SevenNet-0 (machine-learned potential) gives tetragonal KScSe2 in P4/mbm (remark: doubtful: the cell is unstable against strain in DFT) an elastic constant C11 of 36.63 GPa, an elastic constant C12 of 4.26 GPa, an elastic constant C13 of 5.56 GPa, an elastic constant C33 of 83.21 GPa and an elastic constant C44 of 0.12 GPa.

SevenNet-0 (machine-learned potential) predicts that rhombohedral Ni7Co in R-3m (constrained to the Mn7Co lattice) has an elastic constant C11 of 321.4 GPa, an elastic constant C12 of 149.8 GPa, an elastic constant C13 of 93.03 GPa, an elastic constant C33 of 364.0 GPa and an elastic constant C44 of 29.91 GPa.

r2SCAN gives CoAl8 in I4/mmm (remark: doubtful: the cell is unstable against strain in DFT) an elastic constant C11 of 111.3 GPa, an elastic constant C12 of 129.5 GPa, an elastic constant C13 of 81.62 GPa, an elastic constant C33 of 173.4 GPa and an elastic constant C44 of 31.32 GPa.

LDA predicts that TiGe2 in I4/mmm (remark: doubtful: the cell is unstable against strain in DFT) has an elastic constant C11 of 100.6 GPa, an elastic constant C12 of 164.6 GPa, an elastic constant C13 of 88.23 GPa, an elastic constant C33 of 210.4 GPa and an elastic constant C44 of 100.1 GPa.